- substitutional C on one Si site 4.1 Å below the Si-terminated NbSi2(10-12) surface: rev-vdW-DF2 perpendicular height of carbon measured from the outermost atoms of the clean surface -4.12 Å, distance of C from the ideal lattice position 0.23 Å, shortest C–Nb distance 2.27 Å, shortest C–Si distance 2.53 Å, net charge on carbon (Bader partitioning) -1.11 e, largest host-lattice atomic displacement u_max 0.33 Å
- the gas-phase dissociation AlH2(NCO)⁻ → AlH(NCO)⁻ + H: ωB97M-V//ωB97X-D3(BJ) (remark: not checked against measurements) energy of dissociation at 0 K 2.54 eV
- m-phase ZrO2 (P21/c) containing scandium at 12.5% and tantalum at 12.5% of all cations, unstressed, disorder represented by a single Zr24Sc4Ta4O64 quasirandom cell: r²SCAN+rVV10 unit-cell angle β 99.1 °, V per cation 34.39 Å^3
- H atom transfer from adsorbed CH2NH to the Al-terminated Al3Ta(110) surface, leaving CH2N*: r²SCAN+rVV10//rev-vdW-DF2 (remark: not checked against measurements) ΔrE for separately adsorbed species 0.21 eV